Pd2CuAg [C2/m] was studied in EAM (force field) (remark: without LO-TO splitting), where its maximum zone-center phonon frequency (no LO-TO splitting) equals 213 1/cm.
Within PET-OMAD-S (machine-learned potential), rhombohedral ordered In<sub>0.2</sub>Ga<sub>0.8</sub>N [R3m] (remark: without LO-TO splitting) is found to have a maximum zone-center phonon frequency (no LO-TO splitting) of 707 1/cm.
CsKMgSe2 [P-4m2] was studied in PBEsol (remark: without LO-TO splitting), where its maximum zone-center phonon frequency (no LO-TO splitting) equals 250 1/cm.
Within PBE, a two-dimensional (2D) nanosheet of lead selenide (remark: without LO-TO splitting) is found to have a maximum zone-center phonon frequency (no LO-TO splitting) of 187 1/cm.